SevenNet-0 (machine-learned potential) run on Li2Lu2Pd2SiGe in P3m1, 3 + 3 superlattice finished: mean atomic volume = 16 Å³ per atom
PBEsol run on FeNiPtV in P4/mmm, 2/2 SL (remark: doubtful) finished: density of electronic states g(E) within roughly 0.4 eV on either side of the Fermi level = 0.842 states/eV per atom, spin polarization P close to the Fermi level = -66.13 %, largest local spin magnetic moment μ_spin = 2.174 μ_B, magneto-crystalline anisotropy energy per atom (positive values indicate an easy axis) = -0.005 meV per atom, magnetocrystalline anisotropy energy density (positive for an easy axis) = -0.069 MJ/m³, orbital moment m_orb of the most strongly magnetic element = 0.061 μ_B
r2SCAN+D3(BJ) run on AlSb in P63/mmc (remark: doubtful: it includes the strain energy of another functional's geometry) finished: formation enthalpy = 0.0 eV per atom [observed: AlSb (F-43m): formation enthalpy -50.4 kJ/mol (298 K)]
TASK run on AlSe in I4/mmm finished: calculated band gap = 1.2 eV
HSE06 run on AgAuBa4F2O4 in C2/m finished: calculated band gap = 3.8 eV
rev-vdW-DF2 run on 1T-VTe2 in P-3m1 finished: crystal density = 6.850 g/cm^3, mean nearest-neighbour (NN) spacing = 2.694 Å, unit cell dimension a = 3.617 Å, lattice constant c = 6.551 Å, mean bond length at the V site for 6-fold coordination = 2.694 Å [observed: a = 3.689, c = 6.405 Å (CdI2 type)]
r2SCAN run on Au2Cd2ScY in P4/mmm, 3/3 SL finished: crystal density = 9.927 g/cm^3, mean nearest-neighbour (NN) spacing = 2.988 Å, unit cell dimension a = 3.620 Å, lattice constant c = 28.83 Å, mean bond length at the Sc site for 10-fold coordination = 2.999 Å, mean bond length at the Y site for 10-fold coordination = 3.145 Å
r2SCAN run on AuMg2Sr in Cmcm finished: density of electronic states g(E) within roughly 0.4 eV on either side of the Fermi level = 0.510 states/eV per atom
r2SCAN+D3(BJ) run on AsNi2Se2, sheet finished: electron work function = 5.3 eV
optPBE-vdW run on CrFeIr6 in P4/mmm, 1/1 SL finished: mean atomic volume = 14 Å³ per atom
PET-OMAD-S (machine-learned potential) run on As2CCsK in C2/m, 2/2 SL finished: formation enthalpy = 0.1 eV per atom
LDA run on BiCl2O4PbSbSn in Cm, 2/2 SL (remark: doubtful) finished: hole effective mass (harmonic mean over directions) = 1.147 m_e